We ran r²SCAN on the oxygen interstitial in Pd [Fm-3m, #225] (energetically preferred site, O with 4 neighboring Pd) (remark: run without spin, though r2SCAN would give the crystal moments) and found that its shortest O-Pd interatomic distance is 1.95 Å and its d(O–nearest ideal Pd site) is 1.69 Å.